First-principles data

Compound, System, Theory, Remark, Result
amorphous SiO2 film surface with an areal OH density of 4.1/nm², "reaction O-H* + Ru(EtCp)2 → O-Ru(EtCp)* + EtCpH (Ru(EtCp)2 = bis(ethylcyclopentadienyl)ruthenium) at a full inhibitor layer of HCOOH (bound by HCOOH + OH* → CHO2* + H2O; 4.1 per nm²), less one molecule per cell,, 1.45 nm² cell, gas at 10 Pa", transition-state theory on optB88-vdW//r²SCAN+rVV10, "not checked against measurements; from a constrained structure, not a true saddle; one patch of a glass that a learned potential made; the slab has a lower form; with estimated vibrations", "Arrhenius activation energy of the reaction from the adsorbed state at 250 °C 2.70 eV; log10 of the surface reaction rate constant relative to the adsorbed state, k in s⁻¹, T = 250 °C -14.9; log10(k_−1/s⁻¹) for the reverse step at 250 °C 5.9; decadic logarithm of the reaction probability per incident molecule at 250 °C -24.3"
"a-Si3N4 with chemisorbed WF5 (NH2: 4.3 nm⁻², NH: 4.3 nm⁻², formed via N-H* + WF6 → N-WF5* + HF)", "reaction WF5* + H2 → WHF4* + HF, 1.16 nm² cell, gas at 10 Pa", transition-state theory on rev-vdW-DF2//r²SCAN+rVV10, not checked against measurements; its edge-sharing tetrahedra may be unusually reactive; one patch of a glass that a learned potential made; the precursor's own reaction is doubtful; the products lie above the transition state; the slab has a lower form, "Arrhenius activation energy of the reaction from the adsorbed state at 250 °C 0.92 eV; log10 of the surface reaction rate constant relative to the adsorbed state, k in s⁻¹, T = 250 °C 1.0; decadic logarithm of the reaction probability per incident molecule at 250 °C -15.1"